Computed values

We ran a fit to the RPA's screening (on r2SCAN's bands) on Cu2Te (Fm-3m) and found that its screening parameter μ is 1.29 Å⁻¹.
When rhombohedral Hg3SbS4Cl (R3m) is calculated with a fit to the RPA's screening (on r2SCAN's bands), the screening parameter μ is 1.22 Å⁻¹.
When rhombohedral Na2IBr (R-3m) is calculated with a fit to the RPA's screening (on r2SCAN's bands), the screening parameter μ is 1.15 Å⁻¹.
When rhombohedral Zr2Se3S (R-3m) is calculated with a fit to the RPA's screening (on r2SCAN's bands), the screening parameter μ is 1.23 Å⁻¹.
We ran a fit to the RPA's screening (on r2SCAN's bands) on K2LiAlP2 (Ibam) and found that its screening parameter μ is 1.17 Å⁻¹.
We ran a fit to the RPA's screening (on r2SCAN's bands) on ZnBr3Cl (P21/m) and found that its screening parameter μ is 1.20 Å⁻¹.
When BaAlSiH (P3m1) is calculated with a fit to the RPA's screening (on r2SCAN's bands), the screening parameter μ is 1.18 Å⁻¹.
When cubic Cs3BiCl6 (Fm-3m) is calculated with a fit to the RPA's screening (on r2SCAN's bands), the screening parameter μ is 1.15 Å⁻¹.
We ran a fit to the RPA's screening (on r2SCAN's bands) on antifluorite Mg2Ge (Fm-3m) and found that its screening parameter μ is 1.12 Å⁻¹.
When rhombohedral As2Te2Se (R-3m) is calculated with a fit to the RPA's screening (on r2SCAN's bands), the screening parameter μ is 1.21 Å⁻¹.
When cubic KBrCl2 (Pa-3) is calculated with a fit to the RPA's screening (on r2SCAN's bands), the screening parameter μ is 1.23 Å⁻¹.
We ran a fit to the RPA's screening (on r2SCAN's bands) on orthorhombic InAlN2 (Pmc2_1) and found that its screening parameter μ is 1.36 Å⁻¹.
When CsZnAs (P63/mmc) is calculated with a fit to the RPA's screening (on r2SCAN's bands), the screening parameter μ is 1.14 Å⁻¹.
We ran a fit to the RPA's screening (on r2SCAN's bands) on orthorhombic CdZnAs4 (F222) and found that its screening parameter μ is 1.22 Å⁻¹.
We ran a fit to the RPA's screening (on r2SCAN's bands) on Cs3LiAg2Te3 (P3m1) and found that its screening parameter μ is 1.12 Å⁻¹.
When CdCN2 (R3m) is calculated with a fit to the RPA's screening (on r2SCAN's bands), the screening parameter μ is 1.31 Å⁻¹.
We ran a fit to the RPA's screening (on r2SCAN's bands) on rock-salt NaI and found that its screening parameter μ is 1.13 Å⁻¹.
We ran a fit to the RPA's screening (on r2SCAN's bands) on monoclinic CaGa2I4 (C2/m) and found that its screening parameter μ is 1.13 Å⁻¹.
We ran a fit to the RPA's screening (on r2SCAN's bands) on tetragonal Cs2CaH4 (I4/mmm) and found that its screening parameter μ is 1.17 Å⁻¹.
When monoclinic KBiO2 (C2/c) is calculated with a fit to the RPA's screening (on r2SCAN's bands), the screening parameter μ is 1.27 Å⁻¹.
When InSI (Pmmn) is calculated with a fit to the RPA's screening (on r2SCAN's bands), the screening parameter μ is 1.19 Å⁻¹.
We ran a fit to the RPA's screening (on r2SCAN's bands) on tetragonal NaSr2SbO (P4/mmm) and found that its screening parameter μ is 1.17 Å⁻¹.
We ran a fit to the RPA's screening (on r2SCAN's bands) on tetragonal BaTeS2 (P-42_1m) and found that its screening parameter μ is 1.25 Å⁻¹.
We ran a fit to the RPA's screening (on r2SCAN's bands) on orthorhombic Cs2LiAlP2 (Ibam) and found that its screening parameter μ is 1.17 Å⁻¹.
We ran a fit to the RPA's screening (on r2SCAN's bands) on rhombohedral Mg2P2Se6 (R-3) and found that its screening parameter μ is 1.21 Å⁻¹.
When triclinic LiZnI5 (P1) is calculated with a fit to the RPA's screening (on r2SCAN's bands), the screening parameter μ is 1.10 Å⁻¹.
We ran a fit to the RPA's screening (on r2SCAN's bands) on tetragonal KNa2BP2 (I4/mmm) and found that its screening parameter μ is 1.09 Å⁻¹.
When monoclinic BiBr3 (C2/m) is calculated with a fit to the RPA's screening (on r2SCAN's bands), the screening parameter μ is 1.13 Å⁻¹.
We ran a fit to the RPA's screening (on r2SCAN's bands) on hexagonal La2O3 (P-3m1) and found that its screening parameter μ is 1.41 Å⁻¹.
We ran a fit to the RPA's screening (on r2SCAN's bands) on In2GaAlP4 (Pc) and found that its screening parameter μ is 1.21 Å⁻¹.
We ran a fit to the RPA's screening (on r2SCAN's bands) on triclinic Cd3SnSe5 (P1) and found that its screening parameter μ is 1.18 Å⁻¹.
When famatinite-type InGa3P4 is calculated with a fit to the RPA's screening (on r2SCAN's bands), the screening parameter μ is 1.23 Å⁻¹.